Computed values

PbMg3SeTe3 (space group Pmm2); EV93; computed direct band gap 2.277 eV
RbTlPdF3Br (space group #6); SevenNet-l3i5 (machine-learned potential); volume per atom 24 A^3/atom
Rb2PdF6 (space group P-3m1); SevenNet-l3i5 (machine-learned potential); lowest zone-center optical phonon frequency (negative if imaginary) 48.21 cm-1
ScIrGa5 (space group #123); BLYP; volume per atom 19 A^3/atom